Simulation summary

Formula, Space group, System, Method, Wavenumber of the lowest-lying optical phonon at the Brillouin zone centre (negative if imaginary) [cm-1]
tetragonal Cr2Tl, I4/mmm, +1.5% uniaxial strain along [001], GGA-PBEsol, 120.2
trigonal WMoSeTe3, P3m1, "-2.25% biaxial strain in the (0001) plane, other dimensions held", rev-vdW-DF2, 27.69